Q: What does r²SCAN give for the rubidium gallium fluoride RbGaF₄ in No. 123 (remark: doubtful: two programs disagree under PBEsol)?
A: The volume is 15 Å³/atom.

Task: estimate the GGA-PBEsol result for the magnesium potassium zinc fluoride MgK₂ZnF₆ in No. 225.
Answer: ΔEf -2.9 eV atom⁻¹